DFT results

DD-r2SCANH with spin-orbit coupling gives NaInSnTe4 (space group I-4) a computed band gap of 1.87 eV.